Computed values

PBE0-D3(BJ) predicts that the gas-phase reaction Mg(dmae)2 → Mg(dmae) + dmae (dmae: 2-dimethylaminoethoxo) has a Mg-O distance to the leaving ligand in the reactant of 1.881 Å, a Mg-N distance to the leaving ligand in the reactant of 2.178 Å, a total Wiberg-Mayer bond order to the leaving ligand of 0.35, a Bader charge on the leaving ligand in the reactant of -0.86 e and an electronic dissociation energy to unrelaxed fragments of 502 kJ/mol.